Calculated properties

Zr$_{2}$Co$_{2}$Au [P4/mbm] was studied in r²SCAN, where its slowest spin-wave velocity v$_{sw}$ equals 51 km s⁻¹. Mn2GeS4 [Pnma] was studied in r²SCAN, where its slowest spin-wave velocity v$_{sw}$ equals 2.9 km s⁻¹. NaTlMoBr$_{6}$ [P-31c] was studied in r2SCAN+U+rVV10, where its slowest spin-wave velocity v$_{sw}$ equals 7.7 km s⁻¹. Mg$_{6}$ZnCoO$_{8}$ [P4/mmm] was studied in r²SCAN, where its slowest spin-wave velocity v$_{sw}$ equals 0.92 km s⁻¹. Within r²SCAN, Sr$_{3}$CaRu$_{2}$O$_{9}$ [P2$_{1}$/c] is found to have a slowest spin-wave velocity v$_{sw}$ of 13 km s⁻¹. Zn$_{2}$MnS$_{3}$ [Cc] was studied in r²SCAN, where its slowest spin-wave velocity v$_{sw}$ equals 0.61 km s⁻¹. CuMnInSe$_{3}$ [Cm] was studied in r²SCAN, where its slowest spin-wave velocity v$_{sw}$ equals 1.2 km s⁻¹. Within r²SCAN, Mg$_{14}$ZnFeO$_{16}$ [P4/mmm] is found to have a slowest spin-wave velocity v$_{sw}$ of 0.61 km s⁻¹. Mg14MnVO16 [Pmmm] was studied in r²SCAN, where its slowest spin-wave velocity v$_{sw}$ equals 0.63 km s⁻¹. Hf$_{2}$FeGe [P2$_{1}$/m] was studied in r²SCAN, where its slowest spin-wave velocity v$_{sw}$ equals 64 km s⁻¹. Within r²SCAN, TiNiAs [P-62m] is found to have a slowest spin-wave velocity v$_{sw}$ of 67 km s⁻¹. Zr$_{3}$Co$_{2}$RhGa$_{3}$ [P-62m] was studied in r²SCAN, where its slowest spin-wave velocity v$_{sw}$ equals 47 km s⁻¹. Within r²SCAN, LaCoZn [C2/m] is found to have a slowest spin-wave velocity v$_{sw}$ of 27 km s⁻¹. Within r²SCAN, Sc$_{3}$Te [Pnma] is found to have a slowest spin-wave velocity v$_{sw}$ of 22 km s⁻¹. Within r²SCAN, TiCrSi [Pnma] (remark: The state that began with all its spins parallel has lost its moments, and lies 31 meV per spin above this order in r2SCAN, which is far less than parallel spins do in the model. So its spins don't follow the model, and none of these values can be relied on) is found to have a slowest spin-wave velocity v$_{sw}$ of 160 km s⁻¹. Within r²SCAN, VCuSb [I4/mmm] (remark: The state that began with all its spins parallel has lost its moments, and lies 64 meV per spin above this order in r2SCAN, which is far less than parallel spins do in the model. So its spins don't follow the model, and none of these values can be relied on) is found to have a slowest spin-wave velocity v$_{sw}$ of 58 km s⁻¹. LiVO$_{2}$ [C2/m] was studied in r²SCAN, where its slowest spin-wave velocity v$_{sw}$ equals 3.7 km s⁻¹. Na$_{2}$ScMoO$_{4}$ [P2/m] was studied in r²SCAN, where its slowest spin-wave velocity v$_{sw}$ equals 2.2 km s⁻¹. Within r²SCAN, CsAgMnSe2 [I-4m2] is found to have a slowest spin-wave velocity v$_{sw}$ of 0.06 km s⁻¹. CaLaCu$_{2}$O$_{5}$ [P4/mmm] was studied in r²SCAN (remark: The state that began with all its spins parallel has lost its moments, and lies 54 meV per spin above this order in r2SCAN, which is far less than parallel spins do in the model. So its spins don't follow the model, and none of these values can be relied on), where its slowest spin-wave velocity v$_{sw}$ equals 48 km s⁻¹.